First-principles data

We ran r2SCAN on r2SCAN+rVV10 geometries on substitutional Y on the Hf site with a paired O vacancy at the 180° domain boundary on the (110) plane in polar Pca2₁ HfO₂ (with the tetragonal pattern reversed and the polar layers in register, charge +1, defect at (0, 0, 0) and (0.25, -0.25, 0.25) of the non-polar parent's cell, 3-fold O site, one defect per 73 Å² of wall) (remark: not checked against measurements; uncorrected for its images' field, which can attract the wall) and found that its defect–domain-wall binding energy (positive = attractive) is 1.110 eV and its abs(ΔE) between the two domains is 0.001 eV. When substitutional Y on the Hf site with a paired O vacancy at the 180° domain boundary on the (100) plane in polar Pca2₁ Hf₀.₅Zr₀.₅O₂ (with the tetragonal pattern reversed and the polar layers in register, cations ordered in planes that alternate along c, charge +1, defect at (0, 0, 0) and (0.25, -0.25, -0.25) of the non-polar parent's cell, 3-fold O site, one defect per 51 Å² of wall) is calculated with r2SCAN+rVV10 (remark: not checked against measurements; the defect changes its form as the wall passes; a layer can be half reversed, so the wall's places are only nominal; a lower state, in which the wall leaves or distant rows reverse, isn't counted; the wall slides freely from some places; the wall is held partway through a step, so it depends on the defects' spacing; uncorrected for its images' field, which can attract the wall), the defect–domain-wall binding energy (positive = attractive) is 0.910 eV. We ran LDA on r2SCAN+rVV10 geometries on Sc_Hf at the 180° domain wall on (010) in polar orthorhombic HfO₂ (space group Pca2_1) (with the tetragonal pattern reversed and the polar layers in register, which is locally Pbca, charge -1, defect at (0, 0, 0) of the non-polar parent's cell, one defect per 53 Å² of wall) (remark: not checked against measurements; uncorrected for its images' field, which can attract the wall) and found that its defect–domain-wall binding energy (positive = attractive) is 0.016 eV and its abs(ΔE) between the two domains is 0.000 eV. When wz-AlN with V_N at the 180° DW on (213̄0) (an IDB* with a kink every 2½ cells, whose step moves those kinks, at +4% biaxial strain across the polar axis, charge +1, one defect per 83 Å² of wall) is calculated with r2SCAN on r2SCAN+rVV10 geometries (remark: not checked against measurements; uncorrected for its images' field, which can attract the wall), the defect–domain-wall binding energy (positive = attractive) is 0.157 eV and the abs(ΔE) between the two domains is 0.000 eV. When yttrium substituting for aluminum at the 180-degree domain wall on (101̄0) in wurtzite AlN (the zigzag inversion boundary IDB*, charge 0, one defect per 185 Å² of wall) is calculated with r2SCAN+rVV10 (remark: not checked against measurements), the defect–domain-wall binding energy (positive = attractive) is 0.084 eV and the abs(ΔE) between the two domains is 0.000 eV. When N_O at the 180° domain wall on (100) in polar orthorhombic HfO₂ (space group Pca2_1) (with the tetragonal pattern kept and the polar layers in register, charge -1, defect at (0.25, 0.75, 0.25) of the non-polar parent's cell, 3-fold O site, one defect per 51 Å² of wall) is calculated with r2SCAN on r2SCAN+rVV10 geometries (remark: not checked against measurements; the fixed cell favours places midway through a step; uncorrected for its images' field, which can attract the wall), the defect–domain-wall binding energy (positive = attractive) is 0.060 eV. We ran LDA on r2SCAN+rVV10 geometries on N in place of O at the 180° domain wall on (100) in polar orthorhombic (Pca21) Hf0.5Zr0.5O2 (with the tetragonal pattern reversed and the polar layers in register, cations ordered in planes that alternate along c, charge -1, defect at (0.25, 0.25, 0.25) of the non-polar parent's cell, 4-fold O site, one defect per 51 Å² of wall) (remark: not checked against measurements; a lower state, in which the wall leaves or distant rows reverse, isn't counted; uncorrected for its images' field, which can attract the wall) and found that its defect–domain-wall binding energy (positive = attractive) is -0.016 eV. When Si_Hf at the head-to-tail 90° (011) DW in o-HfO₂ (Pca21) (a twin that exchanges b and c, by the operation (a,c,b), charge 0, defect at (0.5, 0.5, 0) of the non-polar parent's cell, one defect per 74 Å² of wall) is calculated with PBEsol on r2SCAN+rVV10 geometries (remark: not checked against measurements; the wall slides freely from some places), the defect–domain-wall binding energy (positive = attractive) is 0.737 eV.